Computed values

We ran SG4 on orthorhombic ordered TiAuAl0.5In0.5 [Amm2] and found that its V/N is 17.0 Å³ per atom.
We ran GGA-PBEsol on Pd4Te [P-421c] and found that its V/N is 16.7 Å³ per atom.
We ran r²SCAN on orthorhombic MoBiO4 [Pnc2] and found that its V/N is 13.2 Å³ per atom.
When Hf2Zr2C3 [P-1] is calculated with r²SCAN, the V/N is 14.6 Å³ per atom.
We ran GGA-PBEsol on orthorhombic ordered Ba0.5Sr0.5Al [Cmcm] and found that its V/N is 38.2 Å³ per atom.
We ran GGA-PBEsol on rhombohedral Ca7ZnRu2O12 [R32] and found that its V/N is 12.2 Å³ per atom.
When Zn4CuAg3 [R-3m] is calculated with GGA-PBEsol, the V/N is 14.6 Å³ per atom.
We ran HSE on Cu2HgSiSSe3 [Cm] and found that its V/N is 21.9 Å³ per atom.
We ran r²SCAN on orthorhombic Ti4AlN2O [Amm2] and found that its V/N is 11.4 Å³ per atom.
We ran r²SCAN on orthorhombic Mg2In4AlZnSn4 [I222] and found that its V/N is 24.8 Å³ per atom.
When cubic V6CoRh [Pm-3] is calculated with r²SCAN, the V/N is 12.9 Å³ per atom.
When tetragonal CsRbTeCl4Br2 [I-4m2] is calculated with r²SCAN+SOC, the V/N is 33.5 Å³ per atom.